Q: What does r2SCAN give for Sr₂BeReN₄ [P2₁/m, monoclinic]?
A: The formation energy is -0.95 eV/atom.

Q: What does r2SCAN give for laffittite (AgHgAsS₃)?
A: The electrons per atom (filled shells, Ag 4d) is 9.8, the band centre from the valence band top (filled shells, Ag 4d) is -2.90 eV, the electrons per atom (filled shells, Hg 5d) is 9.9, the band centre from the valence band top (filled shells, Hg 5d) is -6.54 eV, the electrons per atom (filled shells, As 4s) is 1.8 and the band centre from the valence band top (filled shells, As 4s) is -10.31 eV.

Q: What does r2SCAN+rVV10 give for C₆H₇CdI₂NO [P1̄, triclinic]?
A: The elastic constant (C45) is -0.3 GPa, the elastic constant (C46) is -0.2 GPa and the elastic constant (C56) is 0.3 GPa.

Q: What does r2SCAN give for Mn₄Ni₁₅Sb [P4/mmm, tetragonal]?
A: The states at Fermi level with spin-orbit coupling is 0.49 per eV per atom.

Q: What does r2SCAN give for CeCu₂In [Fm3̄m, cubic]?
A: The colour CIELAB (L*) is 69, the colour CIELAB (a*) is 9, the colour CIELAB (b*) is 3 and the colour CIELAB (C*) is 9.

Task: estimate the r2SCAN result for TiFeCoNi [Pmmm, orthorhombic].
Answer: mean interband ε2 from 800 to 2500 nm 24

Q: What does r2SCAN with spin–orbit coupling give for C₁₆H₁₂F₅NO₂ [P2₁, monoclinic]?
A: The valence spin splitting is 0.00 meV and the conduction spin splitting is 0.00 meV.

Q: What does r2SCAN give for Ba₄MnGa₂S₆F₄ [Cmce, orthorhombic]?
A: The mean Bader charge (Ba) is 1.63 e, the mean Bader charge (Mn) is 1.28 e, the mean Bader charge (Ga) is 1.31 e, the mean Bader charge (S) is -1.16 e and the mean Bader charge (F) is -0.86 e.

Task: estimate the r2SCAN+rVV10 result for K₂CrP₂S₇ [C2/m, monoclinic].
Answer: formation energy -0.90 eV/atom

Task: estimate the r2SCAN result for La₂Ru₃Ge₅ [Ibam, orthorhombic].
Answer: mean Bader basin volume (La) 20.5 Å³, mean Bader basin volume (Ru) 19.3 Å³ and mean Bader basin volume (Ge) 17.6 Å³

Task: estimate the r2SCAN result for Sr₅ZrTi₄O₁₅ [R3̄m, rhombohedral].
Answer: field gradient Vzz (Zr) -2.48 ×10²¹ V/m², field gradient's asymmetry (Zr) 0.00, quadrupole coupling size (Zr) 10.6 MHz and highest NQR line (Zr) 3.17 MHz

Q: What does r2SCAN shifted to the HSE06 gap give for Ca₂B₈O₁₃(OH)₂ [P1̄, triclinic]?
A: The onset of direct absorption at 1 per μm is 8.01 eV, the calculated onset above band gap is 0.58 eV, the onset of direct absorption at 10 per μm is 8.94 eV, the direct absorption at 589 nm is 0.00 per μm and the efficiency of an ideal solar cell 0.5 μm thick by direct absorption is 0.0 %.

Q: What does r2SCAN+U+rVV10 give for Rb₂CuMnCl₅ [Cmc2₁, orthorhombic]?
A: The mean Bader basin volume (Rb) is 26.4 Å³, the mean Bader basin volume (Cu) is 16.2 Å³, the mean Bader basin volume (Mn) is 11.7 Å³ and the mean Bader basin volume (Cl) is 30.8 Å³.

Q: What does r2SCAN give for Mg₆AuIn [P6̄m2, hexagonal]?
A: The states at the Fermi level is 0.30 per eV per atom.

Task: estimate the r2SCAN with spin–orbit coupling result for Na4TiO4 [P-1].
Answer: valence spin splitting 0.00 meV, valence spin splitting coefficient α 0.00 eV Å, conduction spin splitting 0.00 meV and conduction spin splitting coefficient α 0.00 eV Å

Task: estimate the r2SCAN result for Sr₂MgPt₃Zn₄ [P4̄m2, tetragonal].
Answer: shear modulus 23.8 GPa, Young's modulus 65.1 GPa, Poisson ratio 0.37, density 8.67 g/cm³, hydrostatic bulk modulus 80.2 GPa and universal anisotropy index 0.50